r2SCAN predicts that an O atom (bonded to 1 In and 3 Ga; to 3 Ga without the defect; 3.89 Å from the defect) at an O vacancy (charge +2; the missing O was bonded to 1 In, 1 Ga and 1 Zn; nearest metals Ga at 2.0 Å, Zn at 2.3 Å, In at 2.8 Å, Ga at 3.1 Å and Zn at 3.1 Å) in amorphous indium gallium zinc oxide with an atomic ratio of In:Ga:Zn = 1:4:1 (remark: such values missed their lab check; a learned potential made the glass; includes a lasting rearrangement of the glass; the sign means little, as η is near 1) has a quadrupole coupling C_Q of ¹⁷O of -4.36 MHz and a field-gradient asymmetry η of 0.95.
HSE06 on r2SCAN geometries gives an O atom (bonded to 1 In, 1 Ga and 1 Zn; 2.60 Å from the defect) at an O vacancy holding two H (charge 0; as two H on metals; the missing O was bonded to 2 In and 2 Zn; nearest metals In at 2.0 Å, Zn at 2.0 Å, Zn at 2.2 Å, In at 2.7 Å and Ga at 3.3 Å) in amorphous InGaZnO4 (cooled at 3 K/ps) (remark: such values missed their lab check; a learned potential made the glass) a quadrupole coupling C_Q of ¹⁷O of 4.81 MHz.
LAK on r2SCAN geometries predicts that an O atom (bonded to 3 Ga; 3.22 Å from the defect) at an O vacancy with one H 2.5 Å away (charge -1; as H on metal; the missing O was bonded to 3 Ga; the metals nearest to the vacant site are Ga at 1.1 Å, Ga at 1.6 Å, Ga at 2.5 Å, Ga at 3.1 Å and Ga at 3.4 Å) in am-Ga2O3 (remark: such values missed their lab check; a learned potential made the glass; metals trap two of the electrons) has a quadrupole coupling C_Q of ¹⁷O of 5.66 MHz.
r2SCAN gives an O atom (bonded to 4 Zn; 2.65 Å from the defect) at interstitial H (charge -1; as a hydroxyl; nearest metals Zn at 2.4 Å, Zn at 2.4 Å, Zn at 2.6 Å, Zn at 2.8 Å and In at 2.9 Å) in amorphous In-Zn mixed oxide with a molar In-to-Zn ratio of 1:5 (remark: such values missed their lab check; a learned potential made the glass; it may ionize in a larger cell; metals trap two of the electrons, and in HSE06 such forms are almost never as stable as charge +1) a quadrupole coupling C_Q of ¹⁷O of -3.33 MHz and a field-gradient asymmetry η of 0.65.
r2SCAN predicts that an O atom (bonded to 1 In and 3 Zn; 2.60 Å from the defect) at an O vacancy holding one H (charge -1; as H on metal; the missing O was bonded to 1 In and 3 Zn; nearest metals In at 1.5 Å, Zn at 1.8 Å, Zn at 1.9 Å, Zn at 2.2 Å and In at 3.3 Å) in amorphous In-Zn mixed oxide with a molar In-to-Zn ratio of 1:3 (remark: such values missed their lab check; a learned potential made the glass; it may ionize in a larger cell; metals trap two of the electrons, and in HSE06 such forms are almost never as stable as charge +1) has a quadrupole coupling C_Q of ¹⁷O of -1.96 MHz and a field-gradient asymmetry η of 0.49.
LAK on r2SCAN geometries predicts that an O atom (bonded to 1 In and 3 Zn at 1.91 to 2.05 Å) in amorphous indium gallium zinc oxide with an atomic ratio of In:Ga:Zn = 5:1:6 (no defects, quench #7) (remark: such values missed their lab check; a learned potential made the glass) has a quadrupole coupling C_Q of ¹⁷O of -2.78 MHz.
HSE06 on r2SCAN geometries predicts that an O atom (bonded to 3 Ga; 2.35 Å from the defect) at interstitial H (charge -1; as H on metal; nearest metals Ga at 1.6 Å, Ga at 2.3 Å, Ga at 2.6 Å, Ga at 3.0 Å and Ga at 3.2 Å) in amorphous Ga-Zn mixed oxide with a molar Ga-to-Zn ratio of 5:1 (remark: such values missed their lab check; a learned potential made the glass; usually not the lowest form at this charge) has a quadrupole coupling C_Q of ¹⁷O of 5.68 MHz.
LAK on r2SCAN geometries gives an O atom (bonded to 2 In and 1 Ga; 2.91 Å from the defect) at an O vacancy holding two H (charge +2; as one H on metal and a hydroxyl; the missing O was bonded to 2 In and 2 Ga; nearest metals Ga at 1.8 Å, Ga at 1.9 Å, In at 2.7 Å, In at 3.2 Å and Ga at 3.5 Å) in amorphous In-Ga mixed oxide with a molar In-to-Ga ratio of 2:1 (remark: such values missed their lab check; a learned potential made the glass; includes a lasting rearrangement of the glass) a quadrupole coupling C_Q of ¹⁷O of 5.29 MHz.
LAK on r2SCAN geometries predicts that an O atom (bonded to 4 Zn; 3.14 Å from the defect) at an O vacancy holding two H (charge +2; as one H on metal and a hydroxyl; the missing O was bonded to 1 In and 3 Zn; nearest metals Zn at 1.7 Å, In at 1.9 Å, Zn at 2.2 Å, Zn at 2.7 Å and In at 3.3 Å) in amorphous In-Zn mixed oxide with a molar In-to-Zn ratio of 1:2 (remark: such values missed their lab check; a learned potential made the glass; the sign means little, as η is near 1) has a quadrupole coupling C_Q of ¹⁷O of 2.39 MHz.
HSE06 on r2SCAN geometries predicts that an O atom (bonded to 4 In; 2.99 Å from the defect) at an O vacancy (charge +2; the missing O was bonded to 3 In; nearest metals In at 2.4 Å, In at 2.5 Å, In at 3.0 Å, Zn at 3.1 Å and In at 3.2 Å) in amorphous indium gallium zinc oxide with an atomic ratio of In:Ga:Zn = 3:1:1 (remark: such values missed their lab check; a learned potential made the glass) has a quadrupole coupling C_Q of ¹⁷O of -3.51 MHz.
LAK on r2SCAN geometries gives an O atom (bonded to 1 In and 2 Ga; 3.88 Å from the defect) (the higher in coupling of 2 such) at an O vacancy holding two H (charge +2; as one H on metal and a hydroxyl; the missing O was bonded to 2 Ga; nearest metals Ga at 1.8 Å, Ga at 2.0 Å, Ga at 2.7 Å, In at 3.3 Å and In at 3.5 Å) in amorphous In-Ga mixed oxide with a molar In-to-Ga ratio of 1:2 (remark: such values missed their lab check; a learned potential made the glass) a quadrupole coupling C_Q of ¹⁷O of 5.17 MHz.
r2SCAN with semicore states predicts that an O atom (bonded to 1 Ga and 3 Zn at 1.85 to 2.08 Å) in amorphous indium gallium zinc oxide with an atomic ratio of In:Ga:Zn = 1:3:6 (no defects, quench #5) (remark: such values missed their lab check; a learned potential made the glass) has a quadrupole coupling C_Q of ¹⁷O of -3.46 MHz.
HSE06 on r2SCAN geometries predicts that an O atom (bonded to 2 Ga and 1 Zn; 3.41 Å from the defect) at an O vacancy with one H 3.9 Å away (charge -1; as H on metal; the missing O was bonded to 1 In and 2 Ga; the metals nearest to the vacant site are In at 1.4 Å, Ga at 1.7 Å, Zn at 2.2 Å, Ga at 2.8 Å and Zn at 3.6 Å) in amorphous indium gallium zinc oxide with an atomic ratio of In:Ga:Zn = 1:2:1 (remark: such values missed their lab check; a learned potential made the glass; metals trap two of the electrons, and in HSE06 such forms are almost never as stable as charge +1) has a quadrupole coupling C_Q of ¹⁷O of 4.87 MHz.
HSE06 on r2SCAN geometries predicts that an O atom (bonded to 2 In and 2 Ga; 3.39 Å from the defect) at an O vacancy with one H 3.5 Å away (charge -1; as H on metal; the missing O was bonded to 2 In and 1 Zn; the metals nearest to the vacant site are In at 1.6 Å, Zn at 1.7 Å, Zn at 1.8 Å, In at 3.6 Å and Zn at 4.0 Å) in amorphous indium gallium zinc oxide with an atomic ratio of In:Ga:Zn = 2:1:2 (remark: such values missed their lab check; a learned potential made the glass; metals trap two of the electrons, and in HSE06 such forms are almost never as stable as charge +1) has a quadrupole coupling C_Q of ¹⁷O of 1.78 MHz.
HSE06 on r2SCAN geometries predicts that an O atom (bonded to 4 In; 2.81 Å from the defect) at an O vacancy (charge +2; the missing O was bonded to 2 In and 1 Ga; nearest metals Ga at 2.1 Å, In at 2.4 Å, In at 2.4 Å, Zn at 2.9 Å and In at 3.5 Å) in amorphous indium gallium zinc oxide with an atomic ratio of In:Ga:Zn = 10:1:1 (remark: such values missed their lab check; a learned potential made the glass) has a quadrupole coupling C_Q of ¹⁷O of -1.32 MHz.
LAK on r2SCAN geometries predicts that an O atom (bonded to 4 Zn at 1.98 to 2.01 Å) in amorphous Ga-Zn oxide (Ga:Zn = 1:5) (defect-free, quenched sample 6) (remark: such values missed their lab check; a learned potential made the glass) has a quadrupole coupling C_Q of ¹⁷O of -1.61 MHz.
HSE06 on r2SCAN geometries gives an O atom (bonded to 2 Ga and 1 Zn; 2.85 Å from the defect) at an O vacancy holding two H (charge 0; as two H on metals; the missing O was bonded to 2 Ga and 1 Zn; nearest metals Ga at 1.8 Å, Zn at 2.0 Å, Zn at 3.0 Å, Zn at 3.1 Å and Ga at 3.2 Å) in amorphous Ga-Zn oxide (Ga:Zn = 1:1) (remark: such values missed their lab check; a learned potential made the glass; includes a lasting rearrangement of the glass) a quadrupole coupling C_Q of ¹⁷O of 4.69 MHz.
r2SCAN with semicore states gives an O atom (bonded to 3 In and 1 Zn at 2.03 to 2.39 Å) in amorphous In-Zn mixed oxide with a molar In-to-Zn ratio of 5:1 (no defects, quench #4) (remark: such values missed their lab check; a learned potential made the glass) a quadrupole coupling C_Q of ¹⁷O of 4.50 MHz.
r2SCAN predicts that an O atom (bonded to 2 In and 2 Zn; 3.06 Å from the defect) at an O vacancy holding one H (charge -1; as H on metal; the missing O was bonded to 2 In and 1 Zn; nearest metals In at 1.4 Å, In at 2.0 Å, Zn at 3.1 Å, Zn at 3.2 Å and In at 3.7 Å) in amorphous In-Zn mixed oxide with a molar In-to-Zn ratio of 2:1 (remark: such values missed their lab check; a learned potential made the glass; metals trap two of the electrons, and in HSE06 such forms are almost never as stable as charge +1; includes a lasting rearrangement of the glass) has a quadrupole coupling C_Q of ¹⁷O of -3.03 MHz and a field-gradient asymmetry η of 0.77.
r2SCAN predicts that an O atom (bonded to 1 In and 2 Ga; 2.92 Å from the defect) at an O vacancy (charge +2; the missing O was bonded to 1 In and 2 Ga; nearest metals Ga at 2.1 Å, Ga at 2.3 Å, In at 2.4 Å, Ga at 3.1 Å and Ga at 3.2 Å) in amorphous In-Ga mixed oxide with a molar In-to-Ga ratio of 1:5 (remark: such values missed their lab check; a learned potential made the glass; includes a lasting rearrangement of the glass; the sign means little, as η is near 1) has a quadrupole coupling C_Q of ¹⁷O of 5.49 MHz and a field-gradient asymmetry η of 0.91.
HSE06 on r2SCAN geometries predicts that an O atom (neighbours Ga at 1.87 Å (which has 3 O), Zn at 1.90 Å (4 O), In at 2.06 Å (6 O); 2.95 Å from the defect) at an O vacancy with one H 2.1 Å away (charge -1; as H on metal; the missing O was bonded to 1 Ga and 3 Zn; the metals nearest to the vacant site are Ga at 1.5 Å, Zn at 1.7 Å, Zn at 1.8 Å, Zn at 2.0 Å and Zn at 3.3 Å) in amorphous In-Ga-Zn oxide (In:Ga:Zn = 1:1:2) (remark: such values missed their lab check; a learned potential made the glass; it may ionize in a larger cell; metals trap two of the electrons, and in HSE06 such forms are almost never as stable as charge +1) has a quadrupole coupling C_Q of ¹⁷O of 4.36 MHz and a field-gradient asymmetry η of 0.33.
r2SCAN with semicore states gives an O atom (bonded to 2 In and 1 Zn at 1.84 to 2.12 Å) in amorphous indium gallium zinc oxide with an atomic ratio of In:Ga:Zn = 5:1:3 (no defects, quench #6) (remark: such values missed their lab check; a learned potential made the glass) a quadrupole coupling C_Q of ¹⁷O of 5.05 MHz.
HSE06 on r2SCAN geometries gives an O atom (bonded to 2 Ga and 1 Zn; 2.72 Å from the defect) at an O vacancy holding one H (charge +1; as H on metal; the missing O was bonded to 2 Ga and 1 Zn; nearest metals Ga at 1.7 Å, Zn at 3.0 Å, Ga at 3.0 Å, Ga at 3.2 Å and Ga at 3.5 Å) in amorphous Ga-Zn mixed oxide with a molar Ga-to-Zn ratio of 2:1 (remark: such values missed their lab check; a learned potential made the glass; includes a lasting rearrangement of the glass) a quadrupole coupling C_Q of ¹⁷O of 4.76 MHz.
r2SCAN predicts that an O atom (bonded to 3 In and 1 Zn; 2.99 Å from the defect) at interstitial H (charge +1; as a hydroxyl; nearest metals In at 2.5 Å, In at 2.7 Å, In at 2.8 Å, Zn at 2.9 Å and Zn at 3.1 Å) in amorphous indium gallium zinc oxide with an atomic ratio of In:Ga:Zn = 2:1:3 (remark: such values missed their lab check; a learned potential made the glass) has a quadrupole coupling C_Q of ¹⁷O of 4.26 MHz and a field-gradient asymmetry η of 0.80.
HSE06 on r2SCAN geometries gives an O atom (of a hydroxyl; neighbours Zn at 2.04 Å (which has 4 O), Zn at 2.12 Å (4 O), In at 2.36 Å (5 O); H at 0.974 Å; 0.97 Å from the defect) at interstitial H (charge -1; as a hydroxyl; nearest metals Zn at 2.3 Å, Zn at 2.5 Å, In at 2.8 Å, Zn at 3.3 Å and In at 3.3 Å) in amorphous In-Zn mixed oxide with a molar In-to-Zn ratio of 1:1 (remark: such values missed their lab check; a learned potential made the glass; it may ionize in a larger cell; metals trap two of the electrons, and in HSE06 such forms are almost never as stable as charge +1) a quadrupole coupling C_Q of ¹⁷O of -5.67 MHz and a field-gradient asymmetry η of 0.86.
LAK on r2SCAN geometries predicts that an O atom (bonded to 2 In and 1 Ga; 3.45 Å from the defect) at interstitial H (charge +1; as a hydroxyl; nearest metals Zn at 2.5 Å, Ga at 2.6 Å, In at 2.6 Å, In at 2.7 Å and In at 2.7 Å) in amorphous indium gallium zinc oxide with an atomic ratio of In:Ga:Zn = 2:3:1 (remark: such values missed their lab check; a learned potential made the glass) has a quadrupole coupling C_Q of ¹⁷O of 4.83 MHz.
LAK on r2SCAN geometries predicts that an O atom (bonded to 2 In, 1 Ga and 1 Zn; 2.37 Å from the defect) at an O vacancy holding one H (charge -1; as H on metal; the missing O was bonded to 3 In and 1 Zn; nearest metals Zn at 1.7 Å, In at 1.9 Å, In at 2.0 Å, In at 2.4 Å and Ga at 3.7 Å) in amorphous indium gallium zinc oxide with an atomic ratio of In:Ga:Zn = 2:1:1 (remark: such values missed their lab check; a learned potential made the glass; it may ionize in a larger cell; metals trap two of the electrons, and in HSE06 such forms are almost never as stable as charge +1; the sign means little, as η is near 1) has a quadrupole coupling C_Q of ¹⁷O of 3.22 MHz.
HSE06 on r2SCAN geometries gives an O atom (bonded to 1 In, 1 Ga and 1 Zn; to 2 In and 1 Ga without the defect; 1.99 Å from the defect) at an O vacancy (charge +2; the missing O was bonded to 2 In, 1 Ga and 1 Zn; nearest metals Zn at 2.2 Å, Ga at 2.3 Å, In at 2.5 Å, In at 2.5 Å and Ga at 3.2 Å) in amorphous indium gallium zinc oxide with an atomic ratio of In:Ga:Zn = 4:1:1 (remark: such values missed their lab check; a learned potential made the glass; includes a lasting rearrangement of the glass; the sign means little, as η is near 1) a quadrupole coupling C_Q of ¹⁷O of -5.26 MHz.